Computed values

HSE06+D3(BJ)//r2SCAN+rVV10 run on Bi_2/GaAs(110) (clean surface), adsorption only, no surface reaction (remark: the same calculation in r2SCAN+rVV10 missed its lab check) finished: E(heaped or upright) − E(flat-lying) = 1.10 eV
RPBE//rev-vdW-DF2 run on reaction Si3H8* → SiH3SiH2* + SiH3* on Si-terminated IrSi(011) (axes b < a < c) precovered with 8.9 Cl per nm², 1.57 nm² surface supercell (remark: only an estimate, as no saddle converged; the reactant is unbound in this method, so this means little) finished: transition-state energy relative to the adsorbed reactant = 2.83 eV
RPBE on r2SCAN geometries run on platinum dialuminide (PtAl2) [Fm-3m, No. 225], vacancy-mediated migration of silicon, substitutional on the Al site, paired with V_Al (remark: not checked against measurements; activation energies built on it missed their lab check) finished: migration energy for three-dimensional diffusion = 1.33 eV, highest saddle-point energy for solute jumps, relative to the most stable solute–vacancy pair = 1.33 eV
HSE06 on r2SCAN geometries run on amorphous In-Zn mixed oxide with a molar In-to-Zn ratio of 5:1, O atom (bonded to 4 In; 3.95 Å from the defect) at interstitial H (charge -1; as a hydroxyl; nearest metals In at 2.6 Å, In at 2.6 Å, In at 2.7 Å, Zn at 2.9 Å and In at 2.9 Å) (remark: such values missed their lab check; a learned potential made the glass; it may ionize in a larger cell; metals trap two of the electrons, and in HSE06 such forms are almost never as stable as charge +1; includes a lasting rearrangement of the glass) finished: ¹⁷O quadrupole coupling C_Q (eQV_zz/h) = 1.07 MHz
HSE06 run on BN [F-43m], Mg on B's site next to Si on B's site, in its lowest form at each charge (remark: not checked against measurements) finished: lowest eigenvalue of the elastic dipole tensor in charge state 0 (positive for lattice expansion) = 38.1 eV, second-largest principal component of the elastic dipole tensor for charge state 0 (positive if the defect expands the lattice) = 42.4 eV, largest principal value of the elastic dipole tensor in charge state 0 (positive for lattice expansion) = 44.7 eV
r2SCAN+rVV10 run on H-terminated Si(110) (apart from the reaction site), band of the Si-H stretch of SiH bonded to Ge and two Si (one mode per cell) at the reacting site after the step SiH2Cl2(g) → SiH2Cl* + Cl* (at two bonded surface atoms (bare Si and bare Ge)), 1.3 nm² supercell (remark: the product may have lower forms) finished: average length of the stretching bonds = 1.494 Å, Cartesian harmonic force constant k coupling the two atoms along their bond = 15.9 eV/Å²
HSE06 run on interstitial H near the interface of amorphous Y2O3 on amorphous SiO2, 5.6 Å into the amorphous Y2O3 from interface 2, bonded to 1 O + 1 Y at charge +1, bonded to 4 Y at charge -2 (remark: one site in one model; a metastable level; the H stays a proton, with its electrons on the stack's own atoms; its depth differs with its charge; this method missed its lab check; includes rebonding) finished: vertical charge transition level above the VBM of amorphous Y2O3 (charge 0 → -1) = 5.29 eV, Franck-Condon relaxation energy in charge state -1 after the vertical transition from 0 = 3.49 eV, vertical charge transition level above the VBM of amorphous Y2O3 (charge -1 → 0) = -0.22 eV, Franck-Condon relaxation energy in charge state 0 after the vertical transition from -1 = 2.02 eV, total mass-weighted displacement, 0/-1 = 6.1 amu^½ Å
LAK on r2SCAN geometries run on amorphous In-Zn oxide (In:Zn = 2:1), In atom (bonded to 4 O; to 5 O without the defect; 2.56 Å from the defect) at an O vacancy (charge +2; the missing O was bonded to 3 In and 1 Zn; nearest metals In at 2.0 Å, Zn at 2.4 Å, In at 2.5 Å, In at 2.6 Å and Zn at 3.2 Å) (remark: such values missed their lab check, which had only other elements; a learned potential made the glass) finished: ¹¹⁵In quadrupolar coupling constant C_Q = 243 MHz
harmonic transition-state theory on r2SCAN+rVV10//rev-vdW-DF2 run on reaction Rh(acac)(cod)* → Rh(cyclo[CH2CH2CHCHCH2CHCHCH])(acac)* + H* on Rh(211) precovered with 11.2 B per nm², 1.78 nm² cell, acac: acetylacetonate, cod: 1,5-cyclooctadiene (remark: the same calculation in rev-vdW-DF2 missed its lab check on clean surfaces' barriers; the surface itself rearranges; the barrier may be far too high, as the path may not begin at the reactant's lowest pose; the slab's lower magnetic state isn't used; may be too fast, as any rise to the separated fragments isn't counted) finished: log10 of the rate constant of the forward reaction in s⁻¹ at 200 °C = 4.8, log10 of the rate constant of the forward reaction in s⁻¹ at 300 °C = 6.2, log10 of the rate constant of the forward reaction in s⁻¹ at 400 °C = 7.2
r2SCAN run on rhodium silicide (RhSi) [Pnma, No. 62], interstitial platinum (Pt_i) (remark: not checked against measurements; it pushes an atom of Rh off its site) finished: solution energy of Pt relative to bulk Pt = 2.69 eV
PBEsol (partly with r2SCAN force constants) + T-matrix run on bixbyite indium oxide [Ia-3, No. 206], yttrium incorporated on the indium sublattice (YIn), +2 charge state, on the C2 indium site (remark: not checked against measurements; the defect's scattering is probably a little low; a charged defect's resonance can depend on the cell's size) finished: lowest resonance frequency in phonon scattering from the phase shifts, including broad resonances = 4.6 THz
HSE06 on r2SCAN geometries run on amorphous Ga-Zn mixed oxide with a molar Ga-to-Zn ratio of 1:1, O atom (bonded to 3 Ga at 1.84 to 1.99 Å), quenched, defect-free, sample ID 7 (remark: such values missed their lab check; a learned potential made the glass) finished: ¹⁷O quadrupole coupling C_Q (eQV_zz/h) = 4.24 MHz
r2SCAN run on amorphous In-Ga mixed oxide with a molar In-to-Ga ratio of 3:1, O atom (bonded to 3 In and 1 Ga at 1.93 to 2.17 Å), quenched, defect-free, sample ID 5 (remark: such values missed their lab check; a learned potential made the glass) finished: ¹⁷O quadrupole coupling C_Q (eQV_zz/h) = -1.61 MHz, asymmetry η_Q of the quadrupole coupling tensor = 0.77
transition-state theory on HSE06-D3(BJ)//r2SCAN+rVV10 run on InN(0001) 2×2 (N adatoms, H-covered), reaction GeH4(g) + H* → GeH3* + H2(g) (exchange with a surface group; the molecule's H atom bonds to the surface group's H atom, and the rest of the molecule stays on the surface) at a surface N adatom, surface cell area 1.30 nm² (remark: not checked against measurements; this method's largest rise lies between other states) finished: log10 of the rate constant in s⁻¹ from the adsorbed state at 400 °C = -0.1, log10 of the rate constant in s⁻¹ from the adsorbed state at 550 °C = 1.9, log10 of the rate constant in s⁻¹ from the adsorbed state at 700 °C = 3.3
HSE06 on r2SCAN geometries run on amorphous Ga-Zn mixed oxide with a molar Ga-to-Zn ratio of 1:5, Zn atom (bonded to 4 O at 1.95 to 2.05 Å), quenched, defect-free, sample ID 4 (remark: such values missed their lab check; a learned potential made the glass) finished: ⁶⁷Zn quadrupolar coupling constant C_Q = -16.1 MHz
HSE06 run on P on In's site near the interface of pseudomorphic In0.5Ga0.5As on InP(001), 3.8 Å into the InP from interface 1, at a site bonded to 4 P (remark: one site in one model; this method missed its lab check) finished: P-31 Fermi contact hyperfine constant A_iso of the most spin-polarized atom, charge state -1 = 1403.7 MHz
G0W0@ωB97X-D3(BJ)//ωB97X-D3(BJ) run on gaseous SiH2=NH, name: silanimine finished: binding energy of the occupied level numbered 1 from the HOMO, degenerate sets counted once = 10.1 eV, binding energy of the occupied level numbered 2 from the HOMO, degenerate sets counted once = 10.2 eV, binding energy of the occupied level numbered 3 from the HOMO, degenerate sets counted once = 13.6 eV, binding energy of the occupied level numbered 4 from the HOMO, degenerate sets counted once = 14.9 eV, binding energy of the occupied level numbered 5 from the HOMO, degenerate sets counted once = 18.0 eV
r2SCAN+rVV10 run on (100) facet of LiF, ligand transfer F* + Ti(NMe2)4 → NMe2* + TiF(NMe2)3, which hands NMe2 to a top Li atom (originally bonded to 5 F), surface unit cell of 1.18 nm² (remark: not checked against measurements) finished: pre-reaction adsorption energy, negative for a bound state = -0.59 eV, E_rxn, isolated reactants to isolated products = 1.69 eV, reaction energy before product desorption, relative to the separated reactants = 1.41 eV, ΔE_des of the gaseous product = 0.29 eV
PBEsol on r2SCAN geometries run on trinickel silicide (Ni3Si) [Pm-3m, No. 221], platinum incorporated on the silicon sublattice (PtSi) (remark: not checked against measurements) finished: defect formation energy of dissolved Pt, chemical potentials fixed by bulk Pt and bulk Si = 2.89 eV
PBEsol run on a-SiO2 (4.1 OH/nm²), band of the Si-O stretch of OH bonded to Si (mixed with the Si-O stretch of O bonded to Hf and Si; the higher in wavenumber of 2 such; one mode per cell) at the reacting site after the step O-H* + O-HfBr3* → (O)2HfBr2* + HBr (earlier: HfBr4 binds at O-H and loses Br as HBr), 1.5 nm² supercell (remark: not checked against measurements; one small patch, and a learned potential made the glass; the product may have lower forms; rough, from few k-points) finished: IR band intensity per simulation cell (sum over both field directions parallel to the surface) = 400 km/mol
LAK with a full core hole on r2SCAN geometries run on amorphous Ga-Zn mixed oxide with a molar Ga-to-Zn ratio of 2:1, O atom (of a hydroxyl; neighbours Ga at 1.92 Å (which has 4 O), Ga at 1.94 Å (5 O); H at 0.990 Å; 0.99 Å from the defect) at interstitial H (charge +1; as a hydroxyl; nearest metals Ga at 2.4 Å, Ga at 2.4 Å, Ga at 2.6 Å, Ga at 2.9 Å and Ga at 2.9 Å) (remark: such values missed their lab check; a learned potential made the glass; includes a lasting rearrangement of the glass) finished: E_onset(with defect) − E_onset(without defect) for the same atom's O K-edge absorption = 1.87 eV, shift in the center of gravity of the O K-edge absorption relative to the same atom without the defect = 0.98 eV
optB88-vdW//rev-vdW-DF2 run on scission of a ring bond in cyclo[C(CH3)(NCH3)N(CH3)SiH]*, yielding SiHC(CH3)(NCH3)2*, on Ni(111) (remark: the same calculation in rev-vdW-DF2 missed its lab check; only an estimate, as no saddle converged; further bonds break past the saddle) finished: transition-state energy relative to the adsorbed reactant = 1.73 eV
LAK ΔSCF on r2SCAN geometries run on a-InGaZnO (In:Ga:Zn = 1:2:1), O atom (neighbours Ga at 1.82 Å (which has 4 O), Ga at 1.85 Å (4 O), In at 2.30 Å (4 O); 3.62 Å from the defect) at an O vacancy (charge 0; the missing O was bonded to 1 In and 3 Ga; nearest metals Ga at 1.4 Å, In at 2.0 Å, Ga at 2.3 Å, Ga at 2.6 Å and Ga at 3.5 Å) (remark: not checked against measurements; a learned potential made the glass) finished: O 1s BE shift vs. mean O BE of the defect-free film = -0.14 eV
HSE06 on r2SCAN+rVV10 geometries run on HfO2 + 12.5 at.% Tb (cation basis), orthorhombic Pbca, antipolar, with 3.12% of O sites empty to balance the dopant charge, unstressed, disorder represented by a single Hf28Tb4O62 quasirandom cell (remark: not checked against measurements; 4f levels left out) finished: E_HOMO − E_HOMO(polar Pca2_1 phase), anion-aligned = -0.06 eV, CBM relative to the polar Pca21 phase's CBM, anion-aligned = -0.03 eV
HSE06 on r2SCAN geometries run on MgZnO2(Pmc21):Si_Mg 6.25%, 1.3×10²¹ cm⁻³, neutral dopants arranged periodically in an ordered alloy, fixed undoped r2SCAN cell, without spin-orbit interaction (remark: not checked against measurements) finished: penetration of the Fermi level into the rigid conduction band of the undoped host filled with as many electrons = 1.589 eV, rigid-band DOS at E_F of the host at the same n-type carrier concentration = 3.3e+21 per eV per cm³
r2SCAN run on a-InGaZnO (In:Ga:Zn = 2:1:3), Ga atom (bonded to 4 O; 3.67 Å from the defect) at an O vacancy holding one H (charge +1; as H on metal; the missing O was bonded to 2 In and 2 Zn; nearest metals Zn at 2.0 Å, In at 2.3 Å, In at 2.3 Å, Zn at 3.0 Å and Zn at 3.1 Å) (remark: such values missed their lab check; a learned potential made the glass) finished: ⁷¹Ga quadrupolar coupling constant C_Q = -8.8 MHz, asymmetry η_Q of the quadrupole coupling tensor = 0.46
HSE06 run on arsenic triselenide (As2Se3) [C2/m, No. 12], bismuth incorporated on the arsenic sublattice (BiAs), Wyckoff position 4i, 3-fold coordinated by Se, average bond length 2.47 Å (remark: this method missed its lab check) finished: single stable charge state of the dopant = 0.00 e
harmonic transition-state theory on RPBE//rev-vdW-DF2 run on dissociation Si3H8* → SiH3SiHSiH3* + H* on the mixed Ru/Si-terminated RuSi(110) surface (CsCl structure) precovered with 6.2 CO per nm², 0.97 nm² surface supercell (remark: it may split as it lands; the barrier may be too high, as the path starts above the reactants' lowest state; the reactant is unbound in this method, so this means little) finished: log10 of the rate constant of the forward reaction in s⁻¹ at 200 °C = 0.6, log10 of the rate constant of the forward reaction in s⁻¹ at 300 °C = 2.8, log10 of the rate constant of the forward reaction in s⁻¹ at 400 °C = 4.3
one-shot HSE06 on r2SCAN+rVV10 orbitals and geometries run on free-standing (001) slab of monoclinic (P21/c) Hf0.5Zr0.5O2 with 6 cation layers, planes alternating Hf and Zr, 2×1 in-plane supercell, unpassivated, 1 Mg substituting Hf plus 1 O vacancy per 53 Å² surface cell, dopants in the top cation layer at the lower-vacuum-level face of the undoped film (remark: not checked against measurements) finished: E_sol, Mg from rock-salt MgO, monoclinic HfO2 given off = 0.012 eV per Mg
HSE06 run on wurtzite gallium nitride [P6_3mc, No. 186], defect pair of magnesium incorporated on the gallium sublattice and lithium incorporated on the gallium sublattice (MgGa–LiGa), net spin moment: 1 μB for charge -2, 0 μB for charge -3 (remark: the pair isn't bound at some charges; from an extrapolated curve; such barriers missed their lab check, and real ones can be far lower) finished: classical hole-capture energy barrier from the crossing of the configuration-coordinate curves, initial charge -3 = 0.97 eV
ωB97M-V//ωB97X-D3(BJ) run on gas-phase reaction Hf(CH3O)(MeCp)2(CH3) + Si(NH2)4 → Hf(CH3O)(MeCp)(CH3)(NH2) + Si(NH2)3(cyclo[C(CH3)CHCHCHCH]), second reactant: a molecular model of an amino group; surface modeled: silicon nitride (remark: another of the model's groups binds in the highest saddle, which may lie too low) finished: quantum tunnelling correction factor at 100 °C from the Eckart model for the highest transition state = 1, quantum tunnelling correction factor at 200 °C from the Eckart model for the highest transition state = 1, quantum tunnelling correction factor at 300 °C from the Eckart model for the highest transition state = 1, quantum tunnelling correction factor at 400 °C from the Eckart model for the highest transition state = 1
r2SCAN run on oxygen interstitial defect in a-Ga-Zn-O, Ga/Zn = 5/1, site hosting a peroxo group at defect charge 0, one O having Ga and Zn neighbors at 2.00 and 2.32 Å respectively, its partner two Ga at 1.89 and 1.93 Å (remark: a learned potential made the glass; not checked against measurements, and a related check on crystals missed; one site in one model) finished: transition level ε(0/2-) measured from the VBM = 0.59 eV